First-principles data

[rMS-RPBEl] ordered Al₀.₅In₀.₅GaNAs in Pm: average volume per atom = 17.6 A^3/atom
[PBEsol+DMFT] In₂Co₃Ge in Cmmm: theoretical band-gap energy = 0.00 eV